According to r2SCAN, Ti8RhBi2 [C2/m, no. 12] has a shortest Ti–Rh distance of 2.36 Å, a minimum Ti–Ti interatomic distance of 2.57 Å and a shortest Ti–Bi distance of 2.86 Å. According to r2SCAN, BaCa2Ga2Al3 [P63/mmc, no. 194] has a shortest Ga–Al distance of 2.66 Å, a shortest Ca–Ga distance of 3.17 Å and a shortest Ba–Ga distance of 3.57 Å. According to r2SCAN, Ba10Al3Ge7 [P63/mcm, no. 193] has a shortest Al–Ge distance of 2.50 Å, a shortest Ba–Ge distance of 3.40 Å and a shortest Ba–Al distance of 3.59 Å. At the r2SCAN level, Cu10Te4S13 [Cm] shows a shortest Cu–S distance of 2.21 Å and a shortest Te–S distance of 2.37 Å. At the r2SCAN level, ZrNb4Mo5 [P4/mmm] shows a shortest Nb–Mo distance of 2.77 Å and a shortest Zr–Mo distance of 2.88 Å. According to r2SCAN, BaCu4Ga4 [I4/m, no. 87] has a shortest Cu–Ga distance of 2.41 Å and a shortest Ba–Cu distance of 3.26 Å. At the r2SCAN level, Rh4Zn3Sn [P4/mmm, no. 123] shows a shortest Rh–Zn distance of 2.61 Å and a shortest Rh–Sn distance of 2.66 Å. According to r2SCAN, LaMgNiSi2 [I-4m2, no. 119] has a minimum Si–Si interatomic distance of 2.42 Å, a shortest Mg–Si distance of 2.53 Å, a shortest Ni–Si distance of 2.53 Å and a shortest La–Si distance of 3.19 Å. According to r2SCAN, Sc6CoGa5 [Cmmm, no. 65] has a shortest Sc–Ga distance of 2.80 Å and a shortest Sc–Co distance of 2.83 Å. At the r2SCAN level, MgCuSn2P4 [I-4, no. 82] shows a shortest Cu–P distance of 2.28 Å, a shortest Mg–P distance of 2.52 Å and a shortest Sn–P distance of 2.52 Å. According to r2SCAN, AgZnIn4 [P4/mmm] has a shortest Zn–In distance of 2.83 Å and a shortest Ag–In distance of 2.86 Å. According to r²SCAN+rVV10, C18H36I20N4 [P-1, no. 2] has a shortest C–H distance of 1.09 Å, a shortest C–N distance of 1.47 Å, a shortest N–I distance of 2.49 Å and a minimum I–I interatomic distance of 2.77 Å. At the r2SCAN level, Pd4As [P-421c, no. 114] shows a shortest Pd–As distance of 2.47 Å. At the r2SCAN level, FrAgGeF6 [P312, no. 149] shows a shortest Ge–F distance of 1.81 Å, a shortest Ag–F distance of 2.46 Å and a shortest Fr–F distance of 3.07 Å. According to r2SCAN, Ba2ZnTaO6 [Fm-3m, no. 225] has a shortest Ta–O distance of 1.99 Å, a shortest Zn–O distance of 2.10 Å and a shortest Ba–O distance of 2.89 Å. At the r²SCAN+rVV10 level, C4H10N4O2 [P21/c] shows a shortest H–O distance of 0.99 Å, a shortest H–N distance of 1.01 Å, a shortest C–H distance of 1.10 Å and a shortest C–N distance of 1.29 Å.